Calculated properties

compound	system	method	remark	E_mix (reference: HfSSe and HfSTe sheets of the same type) [meV/atom]
Hf4S4TeSe3	sheet	MACE-MPA-0+D3(BJ) (machine-learned potential)	-	1.438
Hf2S2TeSe	sheet	HSE06	doubtful: it includes the strain energy of another functional's geometry	-0.511